DFT results

At the LAK on r2SCAN geometries level, heavily V-doped Si3Ge (P-4m2) with 6.25% substitution on the Ge sublattice (7.5×10²⁰ cm⁻³) (ordered alloy, neutral dopants in a periodic supercell, undoped r2SCAN lattice parameters, without SOC) (remark: not checked against measurements) shows a doping-induced energy shift of the lowest VBM sublevel, majority spin of -0.220 eV, a spectral weight (SW) of the lowest-energy majority-spin level arising from VBM splitting of 80 %, a dopant-induced shift ΔE of the second-lowest sublevel of the majority-spin valence-band edge of 1.257 eV and a majority-spin spectral weight carried by the second-lowest level arising from the splitting of the valence band maximum (VBM) of 14 %. At the DFT (r2SCAN) level, AlN (P63mc) at a doping level of 1.3×10²¹ cm⁻³ (2.78% substitution of N by Bi) (neutral dopants in a periodic supercell, undoped r2SCAN lattice parameters, without SOC) (remark: not checked against measurements) shows a shift of the lowest VBM sublevel (doped − undoped) of -0.163 eV, a lowest-sublevel spectral weight of the split valence band edge Ev of 85 %, a change in energy with doping of the next-to-lowest level arising from valence band edge splitting of 1.556 eV and a spectral weight w of the second-lowest-lying state split from the VB edge of 8 %.